First-principles data

At the ωB97M-V//PBE0-D3(BJ) level, the gas-phase reaction AlCl3(NCMe) → AlCl3 + MeCN (NCMe: acetonitrile) (remark: this method missed its lab check) shows a bond dissociation enthalpy, ΔH_298 of 116.8 kJ mol⁻¹, a ΔG (298 K, 1 bar) of 75 kJ mol⁻¹, a ΔG (500 K, 1 bar) of 44 kJ mol⁻¹ and a ΔG (700 K, 1 bar) of 13 kJ mol⁻¹.

According to rev-vdW-DF2, the reaction CH3CNCH3* + O* → CH3NCCH2* + OH* on Ru(10-11) (remark: this method missed its lab check) has an Ea relative to separately adsorbed reactants of 1.18 eV.

According to transition-state theory on optB88-vdW//r²SCAN+rVV10 (no better than guessing on published processes), the initial uptake of HfCl4 after the inhibitor 1-hexyne (100 Pa; a full layer wherever it stays) on bare W(110) versus amorphous Si3N4 with 4.3 NH2 and 4.3 NH per nm² (precursor at 10 Pa) (remark: r2SCAN+rVV10 missed its lab check on sticking probabilities; first steps on ideal surfaces, not a film's selectivity; one patch of a glass that a learned potential made; the limits are for a further step that takes 1 s or no time; the slab has a lower form; this approach missed its lab check on selectivity; uptake on Si3N4 may be too high; uptake on W(110) is rough) has a lower bound on the base-10 logarithm of the uptake rate on W(110) relative to Si3N4 at 150 °C of -36.1, a lower bound on the base-10 logarithm of the uptake rate on W(110) relative to Si3N4 at 250 °C of -32.6, a lower bound on the base-10 logarithm of the uptake rate on W(110) relative to Si3N4 at 350 °C of -30.2, an upper bound of log_10(r_W(110)/r_Si3N4), r = uptake rate, at 150 °C of -25.4, an upper bound of log_10(r_W(110)/r_Si3N4), r = uptake rate, at 250 °C of -21.4 and an upper bound of log_10(r_W(110)/r_Si3N4), r = uptake rate, at 350 °C of -18.8.

According to ωB97M-V//ωB97X-D3(BJ), gaseous RhOCl (name: chlorooxorhodium) (remark: not checked against measurements; a ground state's spin is unsure) has an adiabatic ionization potential of 10.03 eV.

According to DFT (PBEsol), the Al vacancy (V_{Al}) in Al3Pd2 in #164 (remark: the same calculation in r2SCAN missed its lab check on diffusion in compounds) has a migration barrier in the basal plane of 1.01 eV, a basal-plane diffusion activation energy Q, E_f + Em, stoichiometric composition at 300 °C of 3.10 eV, a c-axis migration barrier of 1.00 eV and an Ea of diffusion along [001], formation energy included, stoichiometric material at 300 °C of 3.09 eV.

According to rev-vdW-DF2, an adlayer of Cp on Co/Si-terminated CoSi2(110) (1.62 nm² cell) (remark: not checked against measurements) has a mean energy of formation per adsorbate from CH4(g) and H2(g) at 0.6 per nm² of 5.06 eV, a mean energy of formation per adsorbate from CH4(g) and H2(g) at 1.2 per nm² of 4.88 eV, a mean energy of formation per adsorbate from CH4(g) and H2(g) at 1.9 per nm² of 4.90 eV, a mean energy of formation per adsorbate from CH4(g) and H2(g) at 2.5 per nm² of 5.03 eV, a mean energy of formation per adsorbate from CH4(g) and H2(g) at 3.7 per nm² of 5.46 eV and a mean energy of formation per adsorbate from CH4(g) and H2(g) at 4.9 per nm² of 5.78 eV.

According to HSE06 on r²SCAN geometries, a Zn atom (bonded to 4 O; 3.55 Å from the defect) at an O vacancy (charge +2; the missing O was bonded to 3 In and 1 Ga; nearest metals In at 2.2 Å, Ga at 2.2 Å, In at 2.4 Å, In at 2.9 Å and Zn at 3.5 Å) in InGaZnO4 in the amorphous state (remark: such values missed their lab check; a learned potential made the glass) has a ⁶⁷Zn quadrupole coupling constant (C_Q) of 17.7 MHz.

According to r2SCAN meta-GGA, interstitial C in monoclinic HfO2 in P21/c (charge +4, C1 symmetry, atom: the defect's C, with 4 O and 4 Hf as neighbours) (remark: the structure may be metastable in r2SCAN) has an Einstein wavenumber ν̃_E in the stiffest direction with the remaining atoms held fixed of 1000 cm-1, an Einstein wavenumber along the intermediate principal axis (all other atoms fixed) of 928 cm-1 and a single-atom vibrational frequency in the softest direction with all other atoms frozen of 885 cm-1.

At the harmonic transition-state theory on r²SCAN+rVV10//rev-vdW-DF2 level, decomposition of surface-bound Ni(cyclo-CCHCHCHCH) to adsorbed Ni and adsorbed cyclo-CCHCHCHCH on nickel (111) (remark: the same calculation in rev-vdW-DF2 missed its lab check on barriers; the saddle has no imaginary mode on a rigid slab) shows a log10(kf/s⁻¹) at 200 °C of 4.3, a log10(kf/s⁻¹) at 300 °C of 5.7, a log10(kf/s⁻¹) at 400 °C of 6.8 and a 300 °C reverse rate constant per site at unit coverages, log10(k/s⁻¹) of 12.9.

At the ωB97M-V//ωB97X-D3(BJ) level, the gas-phase dissociation CF3CH=CHF⁺ → CF3CHCF + H⁺ (parent molecule: (E)-1,3,3,3-tetrafluoropropene) (remark: not checked against measurements) shows a reaction energy for dissociation at 0 K of 7.64 eV.

According to r2SCAN meta-GGA, As-for-Si substitution at the coherent TiSi2(C54)(001)/O-terminated SiO2(α-quartz)(0001) interface (one solute atom per 0.59 nm², matched at 1:1 surface cells, rotated by 0.1°, SiO2 strained by -2.9% and -3.4%, with a the shortest axis and c the longest) (remark: not checked against measurements; an idealized interface, with no sites tried inside the SiO2; the host has moments that may be an artifact; the conductor would break within itself first; the fracture surfaces are metastable; the bare oxygen-rich face may have a lower form) has a surface segregation energy of a substitutional solute from bulk TiSi2 onto the TiSi2 fracture surface (< 0 when bound) of -1.06 eV.

According to DD-r²SCAN, a Ru substitutional on Al (Ru_{Al}) in α-aluminum oxide (net spin 0 μB at charge -1 and 1 μB at charge -2) (remark: one charge is never the lowest (negative U)) has a mass-weighted displacement ΔQ between charge states -1 and -2 of 1.71 amu^½ Å and a largest atomic displacement between the -1 and -2 charge states of 0.23 Å.

At the TASK on r²SCAN geometries level, Si (Fd-3m) with Te on 1.56% of the Si sites (7.7×10²⁰ cm⁻³) (periodic array of neutral dopants, at the undoped r2SCAN lattice, no spin-orbit coupling) (remark: the same calculation in HSE06 missed its lab check) shows a calculated change in Eg on adding as many electrons to the undoped host in jellium of -0.034 eV, an electron optical mass in the jellium-doped pure host at equal carrier density of 0.358 m0 and an unscreened ħω_p (undoped host, same electron count, jellium background) of 2.44 eV.

At the ωB97M-V without VV10//ωB97X-D3(BJ) level, gaseous AlH2(OH2) (name: aquadihydridoaluminium) shows a net dipole moment of 4.18 D.

At the r²SCAN+rVV10 level, the band of the antisymmetric Si-O stretch of O bonded to two Si (one mode per cell) at the reacting site after the step O-SiHCl2* + H2O → O-SiHCl(OH)* + HCl (earlier: SiHCl3 binds at O-H and loses Cl as HCl) on amorphous SiO2 surface carrying 4.1 × 10¹⁴ OH/cm² (1.5 nm² cell) (remark: such values missed their lab check in r2SCAN+rVV10; one small patch, and a learned potential made the glass; the product may have lower forms) shows a harmonic vibrational frequency of 1113 cm-1 and a harmonic frequency with H replaced by D of 1109 cm-1.

According to LAK on r²SCAN geometries, an In atom (bonded to 5 O at 2.00 to 2.63 Å) in a-In–Ga–Zn–O with cation ratio In:Ga:Zn = 4:1:1 (defect-free, quenched sample 2) (remark: such values missed their lab check, which had only other elements; a learned potential made the glass) has a ¹¹⁵In quadrupolar coupling constant C_Q of 168 MHz.

At the PBE0-D3(BJ)//ωB97X-D3(BJ) level, the NbF3Cl + F⁻ channel of DEA to gaseous NbF4Cl (remark: not checked against measurements) shows a thermodynamic energy threshold E_thr at 0 K of 1.77 eV.

According to DFT (PBEsol), B-doped wurtzite GaN with B on 16.7% of cation sites ((0001) film at 0% biaxial strain, one quasi-random Ga40B8N48 cell, single domain) (remark: not checked against measurements; functionals disagree widely) has a piezoelectric tensor component e33 of -0.34 C m⁻².

At the rev-vdW-DF2 level, the reaction CH2CHCCH* → CHCHCCH* + H* on Ir(211) (remark: this method missed its lab check) shows a forward activation barrier from the adsorbed reactant of 0.67 eV and a transition-state energy relative to the gas-phase reactant of -3.58 eV.

According to r²SCAN + dilute-defect thermodynamics with r²SCAN vibrations, the Al self-interstitial (Al_{i}) in LuAl2 in #227 (Al-Al dumbbell on Al's site, oriented about ⟨10-1⟩) (remark: not checked against measurements) has a log10 ceq (per lattice site) at 400 °C, stoichiometric composition of -29.2, a lg cd at thermal equilibrium, 400 °C, +0.2 at.% Al off stoichiometry, cd per lattice site of -26.2 and a lg cd at thermal equilibrium, 400 °C, +0.2 at.% Lu off stoichiometry, cd per lattice site of -32.2.

At the optB88-vdW//r²SCAN+rVV10 level, MoO2Cl2 adsorbed on a full inhibitor layer of 1-hexyne (bound by BuCCH → C6H9* + ½ H2; 5.9 per nm²) on Mo (110), bare (1.54 nm² cell) (remark: not checked against measurements) shows an adsorption energy of the intact molecule, negative when bound of -0.54 eV.

According to r²SCAN+rVV10, the reaction Si-N + H2 → Si-H + H-N of one molecule with one Si-N bond in Si2N2O in the amorphous state (at one 1.75 Å bond picked as typical, with the attacked Si bonded to 1 O and 3 N, and the leaving N to 3 Si at angles of 119° and 132° to the bond, with the molecule beside it, before it reacts) (remark: a learned potential made the glass) has a distance of the departing nitrogen atom from the attacked silicon atom of 1.75 Å, a distance between the attacked Si and the attacking H of the molecule of 3.35 Å, a H···H distance (attacking atom of the molecule to transferred atom) of 0.74 Å and a leaving N–transferred H separation of 3.64 Å.

According to r2SCAN meta-GGA, an O atom (bonded to 3 Ga; 3.54 Å from the defect) at an O vacancy (charge 0; the missing O was bonded to 2 Ga and 2 Zn; nearest metals Ga at 1.5 Å, Ga at 1.7 Å, Zn at 2.5 Å, Zn at 2.6 Å and Ga at 3.3 Å) in amorphous Ga-Zn-O with Ga:Zn = 5:1 (remark: not checked against measurements; a learned potential made the glass; with the core hole its sign may differ) has an initial-state O 1s core-level binding energy shift relative to the O average in the defect-free film of 0.07 eV and an initial-state chemical shift of the O 1s XPS binding energy from the same atom's defect-free value of -0.05 eV.

According to PBE0-D3(BJ)/SMD//B3LYP-D4, the aqueous cleavage of the Si-Si bond of SiH2(SiH3)-SiH3 (a cluster model of silicon) by HF2⁻ (3 further explicit waters, etchant at 1 mol/L, associative path) (remark: this method missed its lab check; in ωB97M-V/SMD it lies below a neighboring minimum, so is no barrier from that side) has a free energy of the third transition state (Si–F bond forming, hydrogen transfer) with respect to the isolated reactants at 25 °C of 111.5 kJ mol⁻¹.